compound, case, theory, remark, (+2/+1) trap energy level above the β-Ga2O3 valence band (E_T − E_V) [eV], (+1/-1) trap energy level above the β-Ga2O3 valence band (E_T − E_V) [eV], (-1/-2) trap energy level above the β-Ga2O3 valence band (E_T − E_V) [eV]
C on O's site near the interface of amorphous Al2O3 on β-Ga2O3(-201), site 3.4 Å deep in the β-Ga2O3 layer from interface 1, hybrid DFT (HSE06), one site in one model; this method missed its lab check, 2.92, 3.03, 3.97